DFT results

* CoCuIn₃ (#156), +1% biaxial strain in the (11-20) plane: r2SCAN meta-GGA density of states within about 0.2 eV of the Fermi level 0.356 states/eV per atom, Drude plasma energy (mean over directions) 4.240 eV, resistivity times mean free path, ρλ (mean over directions) 17.44 10⁻¹⁶ Ω m², energy relative to the unstrained cell 1.977 meV/atom, mean in-plane stress, positive in tension 1.722 GPa
* cubic perovskite BaNbO3 (Pm-3m), at 15 GPa: DFT (PBEsol) density of states within about 0.2 eV of the Fermi level 0.220 states/eV per atom, shear modulus (Hill average) 114.8 GPa, Young's modulus (Hill average) 299.1 GPa, elastic constant C11 476.4 GPa, elastic constant C12 141.5 GPa, elastic constant C44 88.73 GPa
* BaPd2Sn (R-3m): AM05 density of states within about 0.2 eV of the Fermi level 0.602 states/eV per atom, mean Fermi velocity 5.914 10⁵ m/s, shear modulus (Hill average) 24.59 GPa, Young's modulus (Hill average) 64.73 GPa, elastic constant C11 128.7 GPa, elastic constant C12 60.53 GPa
* CaZnSi (C2/m), on the lattice of CaZnAl: r2SCAN meta-GGA density of states within about 0.2 eV of the Fermi level 0.258 states/eV per atom, Drude plasma energy (mean over directions) 2.747 eV, resistivity times mean free path, ρλ (mean over directions) 35.71 10⁻¹⁶ Ω m²
* AlBNP (#25), +1.2% uniaxial strain along [001]: HISS density of states within about 0.2 eV of the Fermi level 0.140 states/eV per atom
* CuIrNi₂Al₄ (#25): MS2 (remark: doubtful: the k-mesh, or the interpolation on it, may be too coarse) density of states within about 0.2 eV of the Fermi level 0.281 states/eV per atom
* rhombohedral trinickel carbide, -1% uniaxial strain along [11-20]: DFT-LDA density of states within about 0.2 eV of the Fermi level 0.650 states/eV per atom
* TaWSe₃S (#6), -1.5% biaxial strain in the (001) plane: rMS-RPBEl density of states within about 0.2 eV of the Fermi level 0.524 states/eV per atom
* Ag3Al (P63/mmc): AM05 density of states within about 0.2 eV of the Fermi level 0.296 states/eV per atom
* La₃ZnIn₂ (#123): r2SCAN meta-GGA density of states within about 0.2 eV of the Fermi level 0.799 states/eV per atom
* LaY₂Cd (#25), on the lattice of LaY2In: DFT (PBEsol) density of states within about 0.2 eV of the Fermi level 1.253 states/eV per atom, mean Fermi velocity 2.337 10⁵ m/s, Drude plasma energy (mean over directions) 2.854 eV, resistivity times mean free path, ρλ (mean over directions) 17.72 10⁻¹⁶ Ω m²
* TiNbMoAl (#99): DFT (PBEsol) density of states within about 0.2 eV of the Fermi level 0.484 states/eV per atom, mean Fermi velocity 3.043 10⁵ m/s, shear modulus (Hill average) 75.54 GPa, Young's modulus (Hill average) 196.4 GPa, elastic constant C11 275.5 GPa, elastic constant C12 115.0 GPa
* Ca₃InN (#221): DFT (PBEsol) density of states within about 0.2 eV of the Fermi level 0.689 states/eV per atom, Drude plasma energy (mean over directions) 3.561 eV, resistivity times mean free path, ρλ (mean over directions) 16.82 10⁻¹⁶ Ω m²
* PbVO2H (P4/mmm): SOGGA (remark: not the ground state) density of states within about 0.2 eV of the Fermi level 0.522 states/eV per atom, spin polarisation near the Fermi level 8.69 %, largest spin moment on one atom 0.894 μB
* CaPd2Zn2 (I4/mmm): DFT (PBEsol) density of states within about 0.2 eV of the Fermi level 0.353 states/eV per atom, Drude plasma energy (mean over directions) 5.386 eV, Drude plasma energy (in the basal plane) 5.751 eV, Drude plasma energy (along c) 4.569 eV, resistivity times mean free path, ρλ (mean over directions) 13.74 10⁻¹⁶ Ω m², resistivity times mean free path, ρλ (in the basal plane) 12.43 10⁻¹⁶ Ω m²
* La₂SbO₂ (#139): r2SCAN meta-GGA density of states within about 0.2 eV of the Fermi level 0.168 states/eV per atom